First-principles data

GdTeCl (P4/nmm) by PBEsol -> net spin moment 2.33 μB per atom
AlB2-type CrB2 (P6/mmm), +1.5% biaxial strain in the (11-20) plane by PBEsol -> net spin moment 0.26 μB per atom
alpha-Co (P6₃/mmc, no. 194), +2% strain applied along the [1-100] axis by PBEsol -> net spin moment 1.59 μB per atom; vs lab value: unstrained Co (P63/mmc): saturation moment per atom = 1.72 μB (from saturation magnetisation)
Mn₃GaN (P-4m2, no. 115), in the Mn₃AgN lattice by AM05 -> net spin moment 0.00 μB per atom
HgRhF₆ (R-3, no. 148) by LDA -> net spin moment 0.12 μB per atom
K₂CrH₅ (P4/mmm, no. 123) by r2SCAN -> net spin moment 0.00 μB per atom
Hf2MnVPt4 (Cmmm) by PBEsol (remark: doubtful) -> net spin moment 0.24 μB per atom
Ni5Sn (Cmmm) by HSE06 -> net spin moment 0.63 μB per atom
Co₇Ge (Fm-3m, no. 225) by PBEsol+SOC -> net spin moment 1.23 μB per atom
Ba2MnO3 (Immm) by HSE06 -> net spin moment 0.59 μB per atom
TiAg₂ (Cmmm, no. 65), in the TiRu₂ lattice by PBEsol -> net spin moment 0.41 μB per atom
MnPdCuGe₂ (I-4m2, no. 119) by LDA -> net spin moment 0.67 μB per atom
FeGa2S4 (P-42m) by LAK (remark: not the ground state) -> net spin moment 0.57 μB per atom
BaMoAsO₆ (P312, no. 149) by PBEsol -> net spin moment 0.00 μB per atom
MoAgNi₂ (I-4m2, no. 119), in the MoRuNi₂ lattice by BEEF-vdW -> net spin moment 0.00 μB per atom
NiAg₂In (I4/mmm, no. 139), in the AuAg₂In lattice by r2SCAN -> net spin moment 0.00 μB per atom